Simulation summary

According to HSE06 on r²SCAN geometries, an O atom (bonded to 3 Ga and 1 Zn; 2.90 Å from the defect) at an O vacancy (charge +2; the missing O was bonded to 1 Ga and 3 Zn; nearest metals Zn at 1.9 Å, Zn at 2.4 Å, Ga at 2.8 Å, Zn at 3.0 Å and Zn at 3.1 Å) in amorphous In-Ga-Zn oxide (In:Ga:Zn = 1:3:6) (remark: such values missed their lab check; a learned potential made the glass) has a quadrupole coupling C_Q of ¹⁷O of 2.01 MHz.
According to rev-vdW-DF2, CH₃CO adsorbed on the Ru(101̄5) surface has a net Bader charge on the adsorbate of -0.59 e, a work function change on adsorption (one adsorbate per 1.35 nm²) of -0.09 eV and a highest harmonic wavenumber of the adsorbate of 3020 cm-1.